Calculated properties

At the SevenNet-0 (machine-learned potential) level, Mo3MnN4 [No. 10] shows a ΔEf of -0.4 eV per atom.
According to LDA, RuNiGe [No. 194] has a ΔEf of -0.1 eV per atom.
At the LAK level, SrHfS3 [Pm-3m] shows a ΔEf of -2.0 eV per atom.
At the r²SCAN+D3(BJ) level, AlB5N6 [No. 156] shows a ΔEf of -0.9 eV per atom.
According to PBEsol, CuAsS2 [No. 115] has a ΔEf of 0.0 eV per atom.
At the PBE+U level, Cu3CrF6 [No. 139] shows a ΔEf of -1.7 eV per atom.
At the PBE level, PtRh2Al3 [No. 65] shows a ΔEf of -1.0 eV per atom.
At the LDA level, spinel CdRh2O4 (remark: doubtful: it includes the strain energy of another functional's geometry) shows a ΔEf of -1.3 eV per atom.